DFT results

formula & space group & case & functional & strain energy [meV/atom] & average in-plane normal stress (+ tensile, − compressive) [GPa] \\
\hline
ordered Ge0.75Si0.25 & P2_1/m & -2% isotropic strain within the (001) plane & r²SCAN & 11.30 & -4.071 \\